Simulation summary

hydroxylated rutile SnO₂(110) with 4.7 terminal OH and 4.7 μ-OH per nm², reaction O-H* + Sn(hmds)2 → O-Sn(hmds)* + SiMe3(NHSiMe3) (first ligand exchange; hmds = bis(trimethylsilyl)amido), 1.29 nm² cell
functional: transition-state theory on r²SCAN+rVV10
remark: this method missed its lab check on barriers; crowded by its periodic images; other bonds change too; sensitive to the slab's thickness
log10 of the surface reaction rate constant in s⁻¹, starting from the adsorbed state, at 100 °C: 8.9
log10 of the surface reaction rate constant in s⁻¹, starting from the adsorbed state, at 200 °C: 9.7
log10 of the surface reaction rate constant in s⁻¹, starting from the adsorbed state, at 300 °C: 10.1
log10 of the surface reaction rate constant in s⁻¹, starting from the adsorbed state, at 400 °C: 10.5

otherwise clean InSb(110), reaction CH3* + H* → CH4(g) (recombinative desorption) at two bonded surface atoms (In-CH3 and Sb-H), 1.80 nm² cell
functional: transition-state theory on ωB97M-V//r²SCAN+rVV10
remark: r2SCAN+rVV10 missed its lab check on barriers
log10 of the rate constant in s⁻¹ at 300 °C: -1.3
log10 of the rate constant in s⁻¹ at 400 °C: 0.8
log10 of the rate constant in s⁻¹ at 500 °C: 2.4

otherwise clean InP(111)A 2×2 surface, reaction H* + H* → H2(g) (recombinative desorption) at two bonded surface atoms (In-H and P-H), 1.80 nm² cell
functional: transition-state theory on RPBE//r²SCAN+rVV10
remark: r2SCAN+rVV10 missed its lab check on barriers; a higher saddle may lie on the way
log10 of the rate constant in s⁻¹ at 400 °C: 2.3
log10 of the rate constant in s⁻¹ at 550 °C: 4.3
log10 of the rate constant in s⁻¹ at 700 °C: 5.7

GaN(10-10), with one NH2 on each top Ga and one H on each top N, reaction N-H* + Ga(NMe2)3 → N-Ga(NMe2)2* + HNMe2 (first ligand exchange), 0.99 nm² cell
functional: transition-state theory on HSE06-D3(BJ)//r²SCAN+rVV10
remark: r2SCAN+rVV10 missed its lab check on barriers; the products lie above the transition state
log10 of the surface reaction rate constant in s⁻¹, starting from the adsorbed state, at 100 °C: 3.9
log10 of the surface reaction rate constant in s⁻¹, starting from the adsorbed state, at 200 °C: 5.8
log10 of the surface reaction rate constant in s⁻¹, starting from the adsorbed state, at 300 °C: 7.1
log10 of the surface reaction rate constant in s⁻¹, starting from the adsorbed state, at 400 °C: 8.0

Si(001)-(2×1):H surface with SB steps of the rebonded type, bare only at the reaction site, reaction CH3* + H* → CH4(g) (recombinative desorption) at the two atoms of the upper terrace's last dimer (Si-CH3 and Si-H), 4.73 nm² cell
functional: transition-state theory on HSE06-D3(BJ)//r²SCAN+rVV10
remark: r2SCAN+rVV10 missed its lab check on barriers; a bare dimer is flat rather than buckled in some state
log10 of the rate constant in s⁻¹ at 400 °C: -7.5
log10 of the rate constant in s⁻¹ at 600 °C: -2.7
log10 of the rate constant in s⁻¹ at 800 °C: 0.4
log10 of the rate constant in s⁻¹ at 1000 °C: 2.4

OH-covered bixbyite In₂O₃(111), bridging OH site density 3.4 per nm², reaction (O)2InMe* + H2O → (O)2In(OH)* + CH4 (co-reactant's ligand exchange; following O-H* + InMe3 → O-InMe2* + CH4 and then O-H* + O-InMe2* → (O)2InMe* + CH4; the grafted In is bonded to three O of the surface), 1.78 nm² cell
functional: transition-state theory on HSE06-D3(BJ)//r²SCAN+rVV10
remark: r2SCAN+rVV10 missed its lab check on barriers; the barrier may be largely the molecule's release from another site
log10 of the surface reaction rate constant in s⁻¹, starting from the adsorbed state, at 400 °C: -0.3

β-Si₃N₄(0001) surface with 6.0 Si-H and 6.0 NH groups per nm², etch step (*N)2(*NH)SiH + HF(g) + HF(g) → (*N)2SiHF···*NH2 + HF(g) (HF adding across the Si-N back bond (to *NH), with a second HF as the proton's relay), 1.50 nm² cell
functional: transition-state theory on HSE06-D3(BJ)//r²SCAN+rVV10 with a CCSD(T) cluster correction
remark: r2SCAN+rVV10 missed its lab check on barriers; the products lie above the transition state
log10 k (k in s⁻¹, reaction from the adsorbed state, 25 °C): -0.3
log10 k (k in s⁻¹, reaction from the adsorbed state, 250 °C): 4.8
log10 k (k in s⁻¹, reaction from the adsorbed state, 600 °C): 7.5

ZnF₂(110) + 1 ZnF₂ unit, ligand transfer F* + AlCl(CH3)2 → Cl* + AlF(CH3)2, which hands Cl to the added Zn atom (originally bonded to 5 F), 1.65 nm² cell
functional: transition-state theory on r²SCAN+rVV10
remark: this method missed its lab check on barriers; a higher saddle may lie on the way; the products lie above the transition state
log10 of the surface reaction rate constant in s⁻¹ at 150 °C, from the adsorbed state: 8.5
log10 of the surface reaction rate constant in s⁻¹ at 250 °C, from the adsorbed state: 9.4
log10 of the surface reaction rate constant in s⁻¹ at 350 °C, from the adsorbed state: 10.1